calcium zinc oxide Ca₃ZnO₄ [Amm2, no. 38]
functional: r2SCAN
remark: doubtful
hole effective mass (harmonic mean over directions): 4.281 m_e